{"compound": "SiCl4* → SiCl3* + Cl* over Si-terminated CoSi2(111) in the presence of 6.3 CH2CHCH2 per nm²", "system": "A = 1.12 nm²", "method": "rev-vdW-DF2", "remark": "the barrier may be too high, as the path starts above the reactants' lowest state; the surface itself rearranges; the layer rearranges into a higher form than its reference, and a lower one may exist; the search may have missed a lower arrangement of the layer; the barrier may be too low, as DFT didn't follow the whole path", "Si-Cl distance in the transition state (breaking bond) [Å]": 2.73, "magnitude of the transition state's imaginary frequency (rigid slab) [cm-1]": 125, "net Bader charge on the adsorbate in the transition state [e]": -0.70, "zero-point correction to the forward barrier [eV]": -0.04}
{"compound": "zinc-blende Si0.5Ge0.5", "system": "gold replacing silicon, an ordered alloy, charge +1, spin 1, about C1 symmetry, nucleus: Si with 4 Ge at 2.38 to 2.40 Å, 3.99 Å from the atom with the most spin", "method": "DD-PBE0 on HSE06 geometries", "remark": "the ground state is unsure; the isotropic part lacks core polarization", "isotropic ²⁹Si hyperfine coupling a [MHz]": -4.42, "axial ²⁹Si hyperfine coupling b (A∥ = a + 2b) [MHz]": -2.21}
{"compound": "sapphire (Al2O3)", "system": "defect pair of hafnium replacing aluminum and zirconium replacing aluminum, charge +1, spin 1/2, about C3 symmetry, nucleus: Al with 6 O at 1.81 to 1.99 Å, 2.93 Å from the atom with the most spin, mean of 3 alike", "method": "PBEsol on HSE06 geometries", "remark": "the isotropic part lacks core polarization", "isotropic ²⁷Al hyperfine coupling a [MHz]": 4.84, "axial ²⁷Al hyperfine coupling b (A∥ = a + 2b) [MHz]": 0.41}
{"compound": "SiH4 adsorbed on the Si-terminated NiSi2(111) surface pre-covered by 15.6 Ni nm⁻²", "system": "A = 1.15 nm²", "method": "r2SCAN+rVV10//rev-vdW-DF2", "remark": "the same calculation in rev-vdW-DF2 missed its lab check on clean surfaces; it binds differently on the clean surface", "change in adsorption energy from the clean surface (positive if weaker) [eV]": -1.81}
{"compound": "Σ3 (112)[1-10] symmetric tilt CSL boundary in CsCl-type RuAl with Ru substituted by P", "system": "0.87 nm² per solute atom", "method": "RPBE", "remark": "not checked against measurements", "segregation energy from a substitutional site in bulk RuAl (negative if bound) (most stable site) [eV]": -0.90}
{"compound": "single N2 molecule in an interstitial position in amorphous 1:3 In-Zn oxide", "system": "at a site beside a void where it rests at charge 0 as an N2 molecule, with N bonded to In at 2.47 Å, and N bonded to Zn at 2.18 Å, Fermi level at the conduction band minimum, against N2 gas", "method": "r²SCAN", "remark": "a learned potential made the glass; not checked against measurements; without dispersion; one site in one model; includes a lasting rearrangement of the glass", "formation energy (charge 0) [eV]": 1.28}
{"compound": "AlP (space group F-43m) doped with 7.6×10²⁰ cm⁻³ Be occupying 3.12% of the Al sublattice", "system": "periodic neutral impurities, r2SCAN lattice of the undoped host, spin-orbit coupling neglected", "method": "TASK on r2SCAN geometries", "remark": "not checked against measurements", "number of free holes per dopant": 1}
{"compound": "MgO (magnesium oxide)", "space_group": "Fm-3m, no. 225", "system": "defect pair of scandium replacing magnesium and interstitial hydrogen, charge +1, spin 1/2, about C3v symmetry, nucleus: O with 1 H at 1.74 Å and 6 Mg at 2.09 to 2.19 Å, 1.74 Å from the atom with the most spin", "method": "r2SCAN on HSE06 geometries", "remark": "this charge is never the stable one; in a test radical the isotropic part was over 25% off the all-electron value", "isotropic ¹⁷O hyperfine coupling a [MHz]": -112, "axial ¹⁷O hyperfine coupling b (A∥ = a + 2b) [MHz]": -27.8}
{"compound": "oxygen interstitial defect in a-In-Ga-O, In/Ga = 2/1", "system": "site hosting a peroxide anion at net defect charge 0, cation–O distances 2.07 Å (Ga), 2.31 and 2.55 Å (both In) for one atom, 2.14 and 2.19 Å (both In) for the other", "method": "r²SCAN", "remark": "a learned potential made the glass; not checked against measurements, and a related check on crystals missed; one site in one model", "transition level above valence band (0/-2) [eV]": 0.74}
{"compound": "InSb (space group F-43m) doped with 2.3×10²⁰ cm⁻³ N occupying 1.56% of the Sb sublattice", "system": "periodic impurity array (q = 0), undoped r2SCAN+rVV10 latt. params., w/o SOC", "method": "LAK on r2SCAN geometries", "remark": "not checked against measurements; the doped cell's gap is inverted; the doped cell is a semimetal", "shift on doping of the lowest level into which the conduction band edge splits [eV]": -0.436, "spectral weight of the lowest level into which the conduction band edge splits [%]": 52, "shift on doping of the second-lowest level into which the conduction band edge splits [eV]": 0.322, "spectral weight of the second-lowest level into which the conduction band edge splits [%]": 42}
{"compound": "monoclinic ZrO2", "system": "defect pair of magnesium replacing zirconium and titanium replacing zirconium, charge 0, atom: Ti with 7 O at 1.81 to 2.47 Å, part of the defect", "method": "PBEsol ΔSCF on r2SCAN geometries", "remark": "such values missed their lab check, which had only other elements", "core-level Ti 2p binding-energy shift (relative to Ti on Zr's site at charge 0) [eV]": -0.20}
{"compound": "a-In–Ga–Zn–O with cation ratio In:Ga:Zn = 1:2:1", "system": "O atom (neighbours Ga at 1.83 Å (which has 4 O), Ga at 1.90 Å (3 O), In at 2.22 Å (6 O); 3.27 Å from the defect) at an O vacancy holding one H (charge 0; as H on metal; the missing O was bonded to 1 In, 1 Ga and 1 Zn; nearest metals Ga at 1.8 Å, Zn at 2.2 Å, In at 2.5 Å, Zn at 3.2 Å and Ga at 3.2 Å)", "method": "r²SCAN", "remark": "not checked against measurements; a learned potential made the glass; this form is never the stable one in HSE06", "isotropic ¹⁷O hyperfine coupling [MHz]": -92.0, "principal ¹⁷O hyperfine value (smallest in size) [MHz]": -81.0, "principal ¹⁷O hyperfine value (middle in size) [MHz]": -82.0, "principal ¹⁷O hyperfine value (largest in size) [MHz]": -113}
{"compound": "reaction TiCpCl3(g) + Si3H8(g) → TiSi2(s) + CpH(g) + SiCl2(g) + 3 H2(g) + HCl(g)", "method": "rev-vdW-DF2", "remark": "this method missed its lab check, putting depositions too far uphill", "electronic reaction energy [eV]": 2.42, "reaction free energy with each gas at 1 bar (200 °C) [eV]": 0.06, "reaction free energy with each gas at 1 bar (300 °C) [eV]": -0.39, "reaction free energy with each gas at 1 bar (400 °C) [eV]": -0.83}
{"compound": "InN (indium nitride)", "space_group": "P6_3mc, no. 186", "system": "wurtzite, (0001)[1-100] shear, all other stress components relaxed", "method": "r²SCAN", "remark": "on a k-mesh that may miss the band edges", "computed band gap (at 0% shear strain) [eV]": 0.00, "computed band gap (at 1.4% shear strain) [eV]": 0.00, "computed band gap (at 3.5% shear strain) [eV]": 0.00, "computed band gap (at 7% shear strain) [eV]": 0.00, "computed band gap (at 10.5% shear strain) [eV]": 0.00, "computed band gap (at 14% shear strain) [eV]": 0.00}
{"compound": "Rh(CH2CHCHCH2)Cp adsorbed on Rh(211) precovered with 7.3 CO per nm²", "system": "A = 1.78 nm²", "method": "rev-vdW-DF2", "shortest bond from adsorbate Rh to surface Rh [Å]": 2.60, "shortest bond from adsorbate C to surface Rh [Å]": 2.13, "longest C-C bond length within the adsorbate [Å]": 1.46, "longest Rh-C bond length within the adsorbate [Å]": 2.28}
{"compound": "HfO2/Si(001)", "system": "Si dangling bond (backed by three Si) with added Cl (charge 0; at the interface; nearest its centre are Cl at 1.1 Å, Si at 1.1 Å and Si at 2.8 Å) in a stack", "method": "PBEsol on HSE06 geometries", "remark": "atoms' shifts narrowly missed their lab check; one small model of the interface", "initial-state Si 2p binding-energy shift caused by the defect (one atom 1.1 Å from the defect's centre) [eV]": 0.40, "initial-state Si 2p binding-energy shift caused by the defect (mean over 2 atoms 2.8 Å from the defect's centre) [eV]": -0.17, "initial-state Si 2p binding-energy shift caused by the defect (one atom 2.9 Å from the defect's centre) [eV]": 0.03, "initial-state O 1s binding-energy shift caused by the defect (one atom 3.2 Å from the defect's centre) [eV]": 0.05, "initial-state Hf 4f binding-energy shift caused by the defect (one atom 3.3 Å from the defect's centre) [eV]": -0.23, "initial-state O 1s binding-energy shift caused by the defect (one atom 3.6 Å from the defect's centre, the lower in value of 2 sorts there) [eV]": -0.40}